Calculated properties

1. LiLuS2 (I41/amd): r²SCAN volume per atom 19 Å3/atom
2. CdAt2 (Fdd2, no. 43): optPBE-vdW calculated band gap 1.4 eV
3. BeO (F-43m), (110) surface, 13.4 Å film: LAK E_vac − E_CBM 1.2 eV [experiment: BeO (P63mc): electron affinity 1.5 eV]
4. (001)-oriented Au2Ca5 surface (C2/c, no. 15), 3.8 Å film: r²SCAN surface energy per unit area 0.6 J/m2
5. V5Ba5O14 (P-3m1, no. 164), Hf at the vanadium position (Hf_V) (site 2 of 3), 1 in 5: r²SCAN (remark: doubtful) substitution energy E_sub -1.8 eV
6. (100)-oriented AlNiCo2 surface (I-4m2, no. 119), 9.1 Å film: mBEEF WF 4.6 eV
7. (110)-oriented molybdenum monophosphide surface (I41md, no. 109), 6.8 Å film: PBEsol surface energy per unit area 2.2 J/m2
8. (001)-oriented AgPt5Mg6 surface (P2/m, no. 10), 20.5 Å film: r²SCAN density of states N(E) averaged over approximately EF ± 0.2 eV 0.264 states/eV per atom
9. NbTi5CN5 (P3m1, no. 156), neutral vacant C site (Va_C), 48-atom cell, from the pure elements: GAM (remark: doubtful: it includes the strain energy of another functional's geometry) formation energy -0.1 eV
10. HfZrPtSe6 (Cm), Cr substituting for Pt, 16.7% Cr: DD-r2SCANH (remark: doubtful: the cells may differ in a second way, such as a distortion that only some of them made, so their differences needn't come from the stated change) calculated largest gap near EF 0.832 eV
11. (100)-oriented Au2RhY surface (I4/mmm, no. 139), 4.0 Å film: LDA WF 4.0 eV
12. (10-11)-oriented AlB2-type magnesium diboride surface (P6/mmm, no. 191), 8.5 Å film: rMS-RPBEl WF 3.3 eV